{"compound": "AgSb2Te4", "space_group": "#166", "system": "two-dimensional structure, layer count 2", "method": "r²SCAN+D3(BJ)", "vacuum work function [eV]": 4.89}